Formula; Space group; Case; Method; Remark; Quadrupole coupling eQVzz/h of ²⁵Mg [MHz]; Net spin on the atom (in its Voronoi cell) [electrons]
MgO; Fm-3m; F on O's site next to F on O's site, charge +1, spin 1/2, about D2h symmetry, nucleus: Mg with 4 O at 2.02 to 2.09 Å, with the most spin, mean of 2 alike; PBEsol on HSE06 geometries; this charge is never the stable one; -6.15; 0.108